Formula & Case & Functional & Remark & Result \\
\hline
O vacancy with 2 N in place of 2 O beside it near the interface of amorphous Al2O3 on β-Ga2O3(-201) & in the amorphous Al₂O₃, 1.1 Å away from interface 1 & r2SCAN & one site in one model; a metastable level in HSE06; involves a charge at which two N have bonded as N2 or its anion; the defect moves or rebonds away from this site; includes a wider rearrangement of the stack; the same calculation in HSE06 missed its lab check & ε(+2/+1) above the β-Ga₂O₃ valence band maximum 2.16 eV \\
interstitial hydrogen near the interface of amorphous SiO₂ on (010) β-Ga₂O₃ & z = 1.6 Å into a-SiO₂ (z = 0 at interface 2), nearest bonded atoms 1 O at q = +1 and 1 Ga at q = -1 & HISS & one site in one model; a metastable level in HSE06; the H stays a proton, with its electrons on the stack's own atoms; the same calculation in HSE06 missed its lab check & ε(+1/0) above the β-Ga₂O₃ valence band maximum 5.24 eV \\